First-principles data

[HSE06] In2VO4(AsO4) [Amm2, orthorhombic]: calculated E_gap = 4.17 eV
[HSE06] LaCo4Si3P9 [R3, rhombohedral]: calculated E_gap = 0.08 eV
[r2SCAN] Cu2SiS3 [P42/mnm]: calculated E_gap = 1.84 eV [experimental value: Cu2SiS3 (phase not stated): band gap 2.56 eV]
[HSE06] K2Zn21Se22 [P-4m2, tetragonal]: calculated E_gap = 2.27 eV
[r2SCAN] W16Mo15Sb [Immm, orthorhombic]: calculated E_gap = 0.00 eV
[HSE06] Zn4B6O12Te [I-43m]: calculated E_gap = 6.04 eV
[r2SCAN] AlPaS4 [I41/amd, tetragonal]: calculated E_gap = 1.23 eV
[r2SCAN] Mn4PbGe [P4/nmm, tetragonal]: calculated E_gap = 0.00 eV
[HSEsol] BeIn15As15Te [Cm, monoclinic]: calculated E_gap = 0.64 eV
[DD-r²SCANH with spin-orbit coupling] tungstia [Amm2, orthorhombic]: calculated E_gap = 3.32 eV [experimental value: WO3 (P21/c): band gap 2.76 eV]
[DD-r²SCANH with spin-orbit coupling] LuCuTeSe [P3m1]: calculated E_gap = 1.48 eV
[r²SCAN+rVV10] LiTlZn2S4 [I-42m, tetragonal]: calculated E_gap = 1.75 eV
[HSE06] Ca3IrO6 [R-3, rhombohedral]: calculated E_gap = 2.25 eV
[HSE06] CsZnAlF6 [Imma, orthorhombic]: calculated E_gap = 7.62 eV
[DD-r²SCANH with spin-orbit coupling] KNaNb2Te4 [Pnnm, orthorhombic]: calculated E_gap = 0.86 eV
[HSE06] Hf15WO32 [P1, triclinic]: calculated E_gap = 2.70 eV
[r2SCAN] Ca2C3H3IBr3 [P-3, trigonal]: calculated E_gap = 2.36 eV
[r²SCAN+rVV10] GdCuHg6Cd8Te8Se8 [Pm]: calculated E_gap = 0.11 eV
[r2SCAN] Ti25Mo5N29 [P4, tetragonal]: calculated E_gap = 0.00 eV
[HSE06] Li2MgC3 [P-4n2, tetragonal]: calculated E_gap = 2.17 eV
[HSE06] KSbO2 [C2/c, monoclinic]: calculated E_gap = 2.81 eV
[HSE06] KNaGa2O4 [C2, monoclinic]: calculated E_gap = 4.54 eV
[PBEsol] CaY4AgAlBi [Fmmm]: calculated E_gap = 0.00 eV
[HSE06] Sr3AgAsO6 [R-3c, rhombohedral]: calculated E_gap = 3.44 eV
[GW (G0W0 from r²SCAN)] beta-calcium orthosilicate [P21/c, monoclinic]: calculated E_gap = 7.86 eV
[r2SCAN] Hf3Ga2B4 [P-6m2, hexagonal]: calculated E_gap = 0.00 eV
[evGW0] In2Ga3AlAs6 [P1]: calculated E_gap = 1.44 eV
[HSE06] WMo2Te6 [Cmcm, orthorhombic]: calculated E_gap = 1.23 eV
[r2SCAN] SnSi15 [F-43m, cubic]: calculated E_gap = 0.58 eV
[HSE06+D3] CaSnTe2 [P-3m1, trigonal]: calculated E_gap = 1.37 eV
[r²SCANh] Ca16AuTi15O48 [P-1, triclinic]: calculated E_gap = 1.60 eV
[r2SCAN] AlTiNbO6 [I4]: calculated E_gap = 3.31 eV